crystal	space group	method	remark	mixing energy relative to La₂Pd₂O₅ and Y₂Pd₂O₅ in the P42/m structure [meV/atom]
Pd₄YLa₃O₁₀	Pm	HSE06	doubtful: it includes the strain energy of another functional's geometry	6.190